Computed values

binary-encounter-Bethe (BEB) theory on G0W0 levels//ωB97X-D3(BJ) predicts that gaseous OsF2 (name: osmium difluoride) (remark: not checked against measurements) has a maximum total electron ionization cross section σ_max of 8.24 Å² and a peak position of the electron-impact ionization cross section of 92 eV.
binary-encounter-Bethe (BEB) theory on Hartree-Fock orbitals with an ωB97M-V threshold gives gaseous GaMe2(SMe) (name: (methanethiolato)dimethylgallium) (remark: this method missed its lab check) a maximum total electron ionization cross section σ_max of 15.6 Å².
binary-encounter-Bethe (BEB) theory on G0W0 levels//ωB97X-D3(BJ) gives gaseous GeCl2(OH)2 (name: dichlorodihydroxygermane) (remark: this method missed its lab check) a maximum total electron ionization cross section σ_max of 13.0 Å².
binary-encounter-Bethe (BEB) theory on Hartree-Fock orbitals with an ωB97M-V threshold predicts that gaseous AsCl2(OiPr) (name: dichloro(isopropoxy)arsine) (remark: this method missed its lab check) has a maximum total electron ionization cross section σ_max of 18.1 Å².